Calculations on Cd on the Mn site in TiMoMn4 (space group #216) (on 1 of 16 sublattice sites) with HSE06 yield a D(E) averaged from about 0.4 eV below to about 0.4 eV above E_F of 0.812 states/eV per atom.
With B1WC, we obtain for chalcopyrite ZnSiAs2 (space group I-42d) a computed largest spacing between adjacent energy levels near the Fermi level of 1.834 eV and a computed HOMO-LUMO gap of 1.834 eV. In experiments on it, the band gap is 1.74 eV.
With r2SCAN, we obtain for the ordered Hf0.5Ti1.5P(100) surface (space group #107) (film thickness 5.4 Å) a specific surface energy of 2.09 J/m^2.
With LAK, we obtain for O on the N site (site 2 of 4) in SnSi2N4 (space group #9) (on 1 of 16 sublattice sites) (remark: doubtful: it includes the strain energy of another functional's geometry) a substitution energy of -1.14 eV.
With HSE06, we obtain for the ordered Mg0.5Hg0.5S(010) surface (space group #26) (film thickness 21.0 Å) a computed smallest valence-to-conduction band gap at the same k-point of 2.343 eV.
Calculations on a neutral Ga-on-Cu antisite in BaCu2GaSe4 (space group I-42m) (32-atom cell) with PBEsol yield a D(E) averaged from about 0.4 eV below to about 0.4 eV above E_F of 0.247 states/eV per atom.
Calculations on the NaFeF3(100) surface (space group #62) (film thickness 8.5 Å) with r2SCAN yield an ionization potential of 3.84 eV.
Calculations on a neutral Al vacancy (site 2 of 2) in Ga6Al2AsSb7 (space group P3m1) (48-atom cell) with r2SCAN yield a computed HOMO-LUMO gap of 0.000 eV.
With HSE06, we obtain for the MgCd2STe2(010) surface (space group #8) (film thickness 4.4 Å) a mean NN distance of 2.533 Å, a height difference between the highest and lowest nuclei in the film of 3.080 Å and a minimum nearest-neighbour distance of 2.379 Å.
With MACE-MPA-0 (machine-learned potential), we obtain for neutral interstitial Rb in Rb2UO4 (space group #139) (35-atom cell, chemical potentials of the pure elements) a formation energy of 0.36 eV.
With WC, we obtain for HfWSi2C4 (space group #156) a D(E) averaged from about 0.4 eV below to about 0.4 eV above E_F of 0.279 states/eV per atom.
Calculations on LaOs2Ga2C (space group #123) with HSEsol+SOC yield a D(E) averaged from about 0.4 eV below to about 0.4 eV above E_F of 0.397 states/eV per atom.